ωB97M-V/SMD//B3LYP-D4 run on first transition state in the aqueous cleavage of the B-O bond of B(OH)2-OSi(OH)3 (a cluster model of borosilicate glass) by HF, 1 further explicit water, etchant at 1 mol/L, associative path; at this point: B-F forms and H transfer finished: B(central)–O(leaving) Wiberg index = 0.84, partial charge on the central B from IAO population analysis = 0.94 e, net atomic charge of the leaving O from IAO population analysis = -0.90 e, Wiberg bond index of the forming B–F bond = 0.32